Computed values

Formula  Symmetry  Functional  Result
Ga$_2$Rh$_4$ScY  P4/mmm, No. 123  r2SCAN  colour parameter L* 72; redness (a*) 15; b* -1; CIELAB chroma 15
Bi2NiTiO6  R3  r2SCAN+U  Bi 6s electron count per atom (filled states) 1.8; occupied Bi 6s band centre relative to the VBM -8.33 eV; Bi 6p electron count per atom (filled states) 1.3; occupied Bi 6p band centre relative to the VBM -3.82 eV; Ni 3d electron count per atom (filled states) 8.2; occupied Ni 3d band centre relative to the VBM -2.69 eV
C$_{10}$H$_{14}$N$_8$O$_4$S$_2$  P2$_1$/c, No. 14  r2SCAN+rVV10  enthalpy of formation -0.2 eV/atom
Tl$_2$IF$_5$  P$\bar{1}$, No. 2  HSE06  calculated bandgap 3.3 eV
MgYbBaAs$_2$  Cmc2$_1$, No. 36  r2SCAN+rVV10  enthalpy of formation -1.3 eV/atom
AuNb$_4$SiC$_2$  P$\bar{6}$m2, No. 187  r2SCAN  interband part of Im ε(ω) at a photon energy of 3 eV 19; interband part of Im ε(ω) at a photon energy of 5 eV 10
Bi$_3$Au$_8$Ca  R3m, No. 160  r2SCAN  second-order elastic constant C$_{11}$ 135 GPa; second-order elastic constant C$_{12}$ 88.9 GPa; second-order elastic constant C$_{13}$ 79.4 GPa; second-order elastic constant C$_{33}$ 140 GPa; second-order elastic constant C$_{44}$ 20.6 GPa; second-order elastic constant C$_{14}$ -2.8 GPa
PbRb$_2$Te$_3$O$_{12}$  R$\bar{3}$m, No. 166  r2SCAN  average electron effective mass 0.36 m0